Simulation summary

compound	symmetry	method	result
YCu$_{2}$AgP$_{2}$	P-3m1, trigonal	DFT-r2SCAN	λ$_{dip}$ (reflectance) 460 nm; minimum reflectance of the dip 39 %
ScHfCoNi	F-43m, cubic	DFT-r2SCAN	net spin moment 0.00 μ_B/atom